Simulation summary

With RPBE//r²SCAN+rVV10, we obtain for the etch step (*O)Si(CH3)3 + COF2(g) → (*O)SiF(CH3)2 + CH3(COF)(g) (COF2 replacing CH3) on α-cristobalite SiO2(101) with 2.4 OSiMe3 and 2.4 OH per nm² (1.63 nm² cell) (remark: r2SCAN+rVV10 missed its lab check on barriers; the saddle may be that of another motion) an activation energy from the adsorbed state of 1.61 eV, an energy of the transition state relative to the isolated reactants of 1.95 eV, a reverse activation energy from the adsorbed products of 3.84 eV and a max_(i<j) (E$_j$ − E$_i$) along the reaction path, including desorption of 1.95 eV.
With HSE06-D3(BJ)//r²SCAN+rVV10, we obtain for the reaction SiH3Cl(g) → SiH3* + Cl* (dissociative adsorption) at two neighbouring atoms of a step's edge (bare Si and bare Si) on otherwise H-covered Si(001)-2×1 with unrebonded SB steps (4.73 nm² cell) (remark: r2SCAN+rVV10 missed its lab check on barriers; a spin crossing wasn't calculated) an activation energy from the adsorbed state of 0.25 eV, an apparent activation energy (TS relative to the separated reactants) of -0.19 eV, an E$_a$,rev of 2.34 eV and an overall energy barrier (largest rise from any state to a later one) of 0.25 eV.